Calculated properties

Calculations on the Fe(NO)2⁺ + CO + 2e⁻ channel in electron ionization of gas-phase Fe(CO)(NO)2 with PBE0-D3(BJ)//ωB97X-D3(BJ) (remark: not checked against measurements) yield a thermochemical threshold E_th(0 K) of 9.04 eV.

Calculations on the reaction Ru(PhEt)(chd)* → Ru(chd)* + PhEt* on Ru(10-11) (PhEt: ethylbenzene, chd: 1,3-cyclohexadiene) with optB88-vdW//rev-vdW-DF2 (remark: this method puts whole depositions too far uphill) yield a reaction energy relative to isolated adsorbed species, without coadsorbate interactions of -3.05 eV.

With binary-encounter-Bethe (BEB) theory on Hartree-Fock orbitals with an ωB97M-V threshold, we obtain for gaseous NBr2 (name: nitrogen dibromide) (remark: not checked against measurements) a maximum total electron-impact ionization cross section of 9.33 Å² and an incident electron energy at maximum ionization cross section of 68 eV.

Calculations on solid C9H21O3Sb (SMILES CC(C)[O][Sb]([O]C(C)C)[O]C(C)C) (molecular crystal, space group Pbca, Z = 8) with rev-vdW-DF2 (remark: this method missed its lab check on differences between like compounds; this functional's sublimation energies depend on the pseudopotentials) yield a sublimation energy at 0 K without ZPE of 106.7 kJ/mol, an estimated sublimation enthalpy ΔH_sub at 298 K (static ΔE_sub − 2RT) of 101.7 kJ/mol, an energy required to separate the crystal into isolated molecules frozen at their crystal geometry of 115.8 kJ/mol and a monomer relaxation energy E(optimized) − E(crystal geometry) of -9.2 kJ/mol.

With r2SCAN + transition-state theory with r2SCAN vibrations, we obtain for Al–Lu vacancy pair in cubic Al3Lu (Pm-3m) (remark: this method missed its lab check on diffusion in compounds; a lower path may exist) a log10 of the defect diffusion coefficient in cm²/s at 300 °C of -19.1.

Calculations on a C atom (bonded to H and 2 C; one of 2 alike) of gaseous bis(acetylacetonato)nickel (Ni(acac)2) (isolated molecule) with r2SCAN on r2SCAN+rVV10 geometries yield an initial-state Bader charge of C (no core hole) of 0.02 e and an atoms-in-molecules (AIM) charge on C with the core vacancy present and its charge counted of -1.27 e.

Calculations on SO2Cl2-adsorbed α-cristobalite SiO2 (101) surface, 4.9 single silanol groups/nm² (molecularly adsorbed at 0.61 per nm²) with r2SCAN+rVV10 (remark: this method missed its lab check) yield an E_slab+ads − E_slab − E_ads,free of -0.48 eV.

With r2SCAN-D4//PBE0-D3(BJ), we obtain for the gas-phase reaction InMe2(nBu) → InMe2 + nBu (remark: not checked against measurements) a bond dissociation enthalpy at 298 K of 220.4 kJ/mol.

With scalar-relativistic r2SCAN, we obtain for a free pair of neutral scandium and cesium atoms (lowest electronic state found, head-on collision, vs. center-of-mass energy) (remark: not checked against measurements) a distance of closest approach at 1 eV of 2.400 Å, a distance of closest approach at 3 eV of 2.148 Å, a distance of closest approach at 10 eV of 1.828 Å, a distance of closest approach at 30 eV of 1.514 Å, a distance of closest approach at 100 eV of 1.166 Å and a distance of closest approach at 300 eV of 0.879 Å.

Calculations on the gas-phase dissociative ionization e⁻ + Te(SiMe3)F → Te(SiMe3) + F⁺ + 2 e⁻ with CCSD(T)//ωB97X-D3(BJ) (remark: not checked against measurements) yield a thermochemical threshold E_th(0 K) of 20.77 eV.

Calculations on tricarbonyl(trimethylenemethane)ruthenium adsorbed on a full inhibitor layer of 3-hexyne (bound by hexyne → C6H9* + ½ H2; 2.8 per nm²), less one molecule per cell, on bare TiN(100) (1.78 nm² cell, gas at 10 Pa) with transition-state theory on r2SCAN+rVV10 (remark: not checked against measurements; its electronic state is in doubt; with estimated vibrations) yield a log10 of the equilibrium fractional coverage by the intact molecule at 250 °C, ignoring reactions of -7.2.

With r2SCAN+rVV10, we obtain for the reaction Si-H* + SiH4 → Si-SiH3* + H2 on H-terminated Si(100)-(2×1), one H per surface dimer atom (in-plane cell area 1.18 nm²) a length of the new Si-Si bond in the product of 2.34 Å.

Calculations on CrB-type nickel monoboride (r2SCAN-optimized geometry with lattice parameters a < c < b) with DFT (r2SCAN) yield a ρλ along the a axis at constant λ of 14.4 ×10⁻¹⁶ Ω m², a (ρ₀λ)_b, constant mean free path of 10.9 ×10⁻¹⁶ Ω m², a ρλ along the c axis at constant λ of 8.67 ×10⁻¹⁶ Ω m² and a resistivity-mean free path product ρλ in the constant-λ approximation (from the orientationally averaged conductivity) of 10.8 ×10⁻¹⁶ Ω m².

Calculations on Mg(i) in beta-trisilicon tetranitride (P63/m) (q = +2, defect density 1×10²⁰ cm⁻³, without phonon-carrier scattering, orientational average) with HSE06 (partly with r2SCAN force constants) + T-matrix and Boltzmann transport (remark: the same calculation in r2SCAN missed its lab check on dopants that give free carriers; the defect's scattering is probably a little low; this method makes the pure crystal's conductivity far too high; rough, as an atom is too loosely held to be harmonic) yield a lattice thermal conductivity at 300 K with defect scattering from force-constant changes only (defect mass neglected) of 159 W m⁻¹ K⁻¹.

Calculations on a slab model of the tetragonal Hf0.5Zr0.5O2 (110) surface (P42/nmc, free-standing, 6 cation layers) (Miller indices referred to a 3.6 × 3.6 × 5.2 Å cell, alternating Hf and Zr planes, clean surface) with LDA on r2SCAN+rVV10 geometries (remark: not checked against measurements; it may have no barrier to the lower form; only metastable) yield a γ_surf (mean of both faces) of 2.19 J m-2, a total energy relative to the bulk m-phase (P21/c) of 681.8 meV per cation and a magnitude of the vacuum-level offset between the two faces of 0.01 eV.

With HSE06 on r2SCAN geometries, we obtain for a Ga atom (neighbours O at 1.82, 1.84, 1.86 and 2.20 Å; nearest metal Ga at 2.89 Å; 2.19 Å from the defect) at an O vacancy (charge +1; the missing O was bonded to 3 Ga; nearest metals Ga at 1.9 Å, Ga at 2.2 Å, Ga at 2.2 Å, Ga at 3.3 Å and In at 3.3 Å) in a-In-Ga-O (cation ratio In:Ga = 1:1) (remark: not checked against measurements; a learned potential made the glass; it may ionize in a larger cell; this method's Ga and In couplings were 30 to 70% too small in two measured radicals; the isotropic part lacks core polarization; this form is never the stable one in HSE06) an A_iso(⁶⁹Ga) of 198 MHz, a smallest-magnitude principal value of the ⁶⁹Ga hyperfine tensor of 189 MHz, an intermediate-magnitude principal value of the ⁶⁹Ga hyperfine tensor of 189 MHz and a ⁶⁹Ga hyperfine tensor eigenvalue of greatest magnitude of 218 MHz.

With DFT (r2SCAN), we obtain for an O atom (bonded to 2 Ga and 1 Zn; 2.79 Å from the defect) at an O vacancy holding one H (charge +1; as H on metal; the missing O was bonded to 2 In and 1 Ga; nearest metals Ga at 1.7 Å, In at 2.0 Å, In at 2.4 Å, Ga at 3.3 Å and Zn at 3.8 Å) in amorphous InGaZnO4 with a low mass density of 4.75 g cm⁻³ (remark: not checked against measurements; a learned potential made the glass; without the cell's charged background, about 0.2 eV higher per unit of positive charge; with the core hole its sign may differ) an initial-state chemical shift of the O 1s binding energy from its mean in the defect-free film of 0.37 eV and a defect-induced initial-state shift in the O 1s binding energy of the same atom of 0.15 eV.

Calculations on interstitial O in amorphous In-Ga-Zn oxide (In:Ga:Zn = 1:3:2) (at a site where it rests at charge 0 as a peroxide ion, with O bonded to Ga at 1.96 Å, Zn at 2.13 Å, and O bonded to Ga at 1.94 Å, Ga at 2.19 Å, Fermi level at the conduction band minimum, against ½O2) with DFT (r2SCAN) (remark: a learned potential made the glass; not checked against measurements, and a related check on crystals missed; a single hole may be bound too weakly; one site in one model) yield an energy required to form the defect in charge state -1 of -0.30 eV.

Calculations on gaseous GeMe(NMe2)⁻ (doublet, anion of: (dimethylamido)(methyl)germanium) with ωB97X-D3(BJ) yield a centre-to-ligand Ge–C distance of 2.044 Å, a germanium–nitrogen distance of 1.948 Å and an angle subtended at Ge by C and N of 96 degrees.

Calculations on the I_1 stacking fault on (0001) in hexagonal beryllium monoxide (BeO) (P63mc) (normal strain of +3% across the plane (positive = tensile), σ_⊥ held at the resulting value and its work included) with DFT (r2SCAN) (remark: not checked against measurements) yield a fault energy per unit area of 30.6 mJ/m².

With DD-r2SCAN + one-dimensional multiphonon theory with HSE06 coupling, we obtain for W(Ga) in wurtzite gallium mononitride (P63mc) (net spin moment: 0 μB for charge +3, 1 μB for charge +2) (remark: from an extrapolated curve; other routes probably dominate; depends on where the coupling is taken; such values missed their lab check badly, and real capture can be far faster) a direct multiphonon electron capture cross-section at 300 K, charge state +3 of 3.5e-21 cm².

Calculations on the complex formation step C2H3N3 + [Fe(C2H3N3)(H2O)5]³⁺ ⇌ [Fe(C2H3N3)2(H2O)4]³⁺ + H2O in aqueous medium (ligand, in any protonation state: 1,2,4-triazole) with r2SCAN-D4/SMD//B3LYP-D4 with 12 explicit outer waters (remark: the same calculation in ωB97M-V/SMD missed its lab check; the method's mean absolute error on like measurements is 1.9 log units) yield a log stability constant (log₁₀ K) at 25 °C of -0.6.

With PBE0-D3(BJ)//ωB97X-D3(BJ), we obtain for the gas-phase dissociation NbF4(NCO) → NbF4 + NCO (remark: not checked against measurements) a bond strength (BDE, 0 K) of 3.83 eV.

Calculations on 1/3[2-1-10](0001) slip in hexagonal aluminium nitride (AlN) (P63mc) (slip between the widely spaced atomic planes (shuffle)) with HSE06 on r2SCAN geometries (remark: not checked against measurements) yield a γ_usf with in-plane atomic positions held fixed and relaxation along the plane normal of 2867 mJ/m².